DFT results

* (001) UMn4P2 surface (space group #136), thickness t = 3.6 Å: r²SCAN (remark: doubtful) magnetic moment 1.09 μB/atom
* CaHgBr2 (space group R-3m), (11-20) surface, 10.4 Å film: r²SCAN surface energy 0.25 J/m2
* CrSeBr (space group #156): LDA bulk modulus 34 GPa
* ordered ZrS0.5Se1.5 (space group #31): PET-OMAD-S+D3(BJ) (machine-learned potential) bulk modulus 42 GPa